Simulation summary

Q: What does HSE06 with spin-orbit coupling give for CuInTeS (Cc, monoclinic)?
A: The calculated band gap is 1.0 eV.

Task: estimate the r²SCAN result for CsLa24O36 (C2/m, monoclinic).
Answer: density 5.73 g/cm³, energy above competing phases 61 meV/atom, cohesive energy 6.80 eV/atom and states at Fermi level 0.03 per eV per atom

Task: estimate the HSE result for YIn2B3O9 (C2/c, monoclinic).
Answer: calculated band gap 5.1 eV

Task: estimate the r2SCAN+rVV10 result for Mg2ZnTeSe2 (Imm2, orthorhombic).
Answer: energy of formation -1.1 eV per atom

Q: What does r2SCAN+rVV10 give for SrHfGe2O7 (C2)?
A: The shear modulus is 56 GPa and the Young's modulus is 144 GPa.

Q: What does HSE give for Bi2O3 (bismuth oxide) (Cmcm, orthorhombic)?
A: The net moment is 0.0 μB per atom.

Task: estimate the r²SCAN result for LiScHf4Zr15O39 (P1, triclinic).
Answer: volume 12 Å³ per atom

Q: What does r2SCAN+rVV10 give for Zr4O11H6 (C2, monoclinic)?
A: The depth of the self-trapped hole's level is 2.94 eV, the hole self-trapping energy is 1.34 eV and the depth of the level of a hole self-trapped on O is 2.94 eV.

Task: estimate the r2SCANh result for Ca8AuTa15O48 (P1, triclinic).
Answer: energy of formation -3.1 eV per atom

Q: What does HSEsol give for BaAg2SiTe4 (I-42m, tetragonal)?
A: The energy of formation is -0.6 eV per atom.

Task: estimate the r2SCAN+rVV10 result for Sr4Al2Ge2S3 (P-3m1, trigonal).
Answer: energy of formation -1.6 eV per atom

Task: estimate the r²SCAN result for Mg3ZnIn8S16 (P2/m, monoclinic).
Answer: net moment 0.0 μB per atom

Task: estimate the r²SCAN result for Tl2Hf2O5 (P-1, triclinic).
Answer: shear modulus 27 GPa and Young's modulus 69 GPa

Q: What does r²SCAN give for the (110) surface of Mg4Ir7As6 (Im-3m)?
A: The surface energy is 1.3 J/m².

Task: estimate the r²SCAN result for ZrAl2 (zirconium dialuminide) (Fd-3m, cubic).
Answer: bulk modulus 122 GPa

Task: estimate the G0W0 with spin-orbit coupling result for Mg9PdSi10P20 (P1, triclinic).
Answer: calculated band gap 1.8 eV

Q: What does r²SCAN give for FePd3 (P-3m1, trigonal)?
A: The net moment is 1.1 μB per atom.
In the lab, FePd3 (Cu3Au type, Pm-3m) shows a saturation moment per atom of 1.06 μB (300 K).

Task: estimate the HSE result for La5Y3O12 (I213, cubic).
Answer: calculated band gap with spin-orbit coupling 5.14 eV and energy above competing phases 20 meV/atom

Task: estimate the r²SCAN result for Ra3Ge4Se (I4/mcm, tetragonal).
Answer: energy of formation -1.0 eV per atom

Q: What does r2SCAN+rVV10 give for Sn2SbSe6 (P-31m, trigonal)?
A: The bulk modulus is 30 GPa.

Q: What does r²SCAN give for NiPtGeSi (Pmn21, orthorhombic)?
A: The bulk modulus is 164 GPa.

Q: What does r²SCAN give for BaSrPt2O6 (P21/m)?
A: The energy of formation is -1.7 eV per atom.

Q: What does r²SCAN give for Sc6UO12 (R-3, rhombohedral)?
A: The calculated band gap is 2.3 eV.

Q: What does r²SCAN give for Ti4V8C7 (R3m, rhombohedral) (no spin)?
A: The volume is 11 Å³ per atom.